DFT results

We ran HSE06 on O vacancy with added S near the amorphous HfO2/amorphous In3GaZn2O8 interface (within non-crystalline HfO2, 0.1 Å from interface no. 1) (remark: one site in one model; the defect moves or rebonds away from this site; its depth differs with its charge) and found that its atomic charge of S in the intrinsic atomic orbital basis, charge state +4 is 1.00 e.